Calculated properties

Q: What does LAK on r2SCAN geometries give for an O atom (bonded to 2 In, 1 Ga and 1 Zn; 3.55 Å from the defect) at an O vacancy (charge 0; the missing O was bonded to 2 In and 1 Zn; nearest metals Zn at 1.7 Å, In at 1.9 Å, In at 2.4 Å, Zn at 2.9 Å and Zn at 3.1 Å) in amorphous InGaZnO4 cooled from the melt at 270 K/ps (remark: such values missed their lab check; a learned potential made the glass)?
A: The quadrupole coupling C_Q of ¹⁷O is 2.88 MHz.